compound  system  theory  remark  result
aqueous cleavage of the Si-Si bond of Si(OH)F-Si on an edge of a ten-atom cage cut from silicon and capped with H, as on a (100) face (a cluster model of silicon) by acid hydrolysis with H3O⁺  3 additional explicit water molecules, 1 M etchant, associative mechanism  PBE0-D3(BJ)/SMD//B3LYP-D4  this method missed its lab check; probably too high, as the hydronium must stay beside the bond  largest free energy barrier at 25 °C measured from the reactants or any preceding minimum 121.7 kJ/mol; decadic logarithm of the Eyring–Polanyi rate per bond in s⁻¹ at 25 °C with etchant at 1 mol dm⁻³ -8.5
Si-Ge bond breaking by HF(aq) plus H₃O⁺(aq) in SiGe modeled as a SiH₃-GeH₃ cluster  extra explicit H2O: 3, etchant: 1 mol/L, preassociated, pathway: direct, no adduct  ωB97M-V/C-PCM//B3LYP-D4  this method missed its lab check; ωB97M-V's barriers for Ge and SiGe are far above those from measured etch rates  largest free energy barrier at 25 °C measured from the reactants or any preceding minimum 142.0 kJ/mol; log₁₀(k_TST/s⁻¹) per bond (25 °C, [preassociated etchant] = 1 M) -12.1
aqueous AlCl₂(H₂O)-NHAl(OH)₂(H₂O) + H₃PO₄ reaction (Al–N cleavage, AlN cluster model)  3 added explicit waters, c(etchant) = 1 mol/L, via initial addition of the new group to the metal  PBE0-D3(BJ)/SMD//B3LYP-D4  this method missed its lab check; the metal has fewer neighbors than in many solids, so may react far more easily than its film; the metal may hold too few waters; ωB97M-V's barriers on metals are below measured ones; forms with a further bridge, which can be much lower, were left out  largest free energy barrier at 25 °C measured from the reactants or any preceding minimum 56.3 kJ/mol; decadic logarithm of the Eyring–Polanyi rate per bond in s⁻¹ at 25 °C with etchant at 1 mol dm⁻³ 2.9
the aqueous cleavage of the Si-Si bond of SiH2F-SiH3 (a cluster model of silicon) by F⁻ with NH4⁺  3 further explicit waters, etchant at 1 mol/L, its parts already together, an alternative to the lowest path found, associative path  DLPNO-CCSD(T)/CBS//B3LYP-D4 plus ωB97M-V/SMD solvation  this method missed its lab check; rough, as a constrained structure stands in for a saddle  largest free energy barrier at 25 °C measured from the reactants or any preceding minimum 75.0 kJ/mol
splitting of the Si–Si bond of the SiGe model cluster SiF₃-Si(SiH₃)₂GeH₃ in water with HF₂⁻ as the etching species  3 additional explicit water molecules, 1 M etchant, associative mechanism  LC-ωPBE-D3(BJ)/SMD//B3LYP-D4  this method missed its lab check  largest free energy barrier at 25 °C measured from the reactants or any preceding minimum 53.1 kJ/mol; decadic logarithm of the Eyring–Polanyi rate per bond in s⁻¹ at 25 °C with etchant at 1 mol dm⁻³ 3.5
Si-O hydrolysis step in acidic wet etching of low-k OSG (modeled by the Si(CH₃)F₂-OSiH₃ cluster) with aqueous H₃O⁺  3 extra explicit H2O, [etchant] = 1 M, associative alternative to the lowest pathway found  ωB97M-V/C-PCM//B3LYP-D4  this method missed its lab check; probably too high, as the hydronium must stay beside the bond  largest free energy barrier at 25 °C measured from the reactants or any preceding minimum 114.6 kJ/mol
cleavage of the Si–N bond of the silicon nitride cluster model Si(OH)₃-NH₂ by HF in aqueous solution  4 additional explicit water molecules, 1 M etchant, associative mechanism  ωB97M-V/SMD//B3LYP-D4  this method missed its lab check; ωB97M-V's Si-N barriers are far below those from measured etch rates  largest free energy barrier at 25 °C measured from the reactants or any preceding minimum 15.7 kJ/mol; decadic logarithm of the Eyring–Polanyi rate per bond in s⁻¹ at 25 °C with etchant at 1 mol dm⁻³ 10.0
the aqueous oxidation of the Si-Si bond of SiH(SiH3)2-SiH3 (a cluster model of silicon) by H2O2  no further explicit waters, etchant at 1 mol/L, one-step oxidation  ωB97M-V/C-PCM//B3LYP-D4  this method missed its lab check  largest free energy barrier at 25 °C measured from the reactants or any preceding minimum 169.1 kJ/mol; decadic logarithm of the Eyring–Polanyi rate per bond in s⁻¹ at 25 °C with etchant at 1 mol dm⁻³ -16.8